In experiments on unstrained InSe (rhombohedral, R3m), the smallest direct gap is 1.35 eV. Within GLLB-SC, gamma-indium monoselenide (biaxially strained by -2.4% in the (10-10) plane) is found to have a computed minimum direct band gap of 1.007 eV.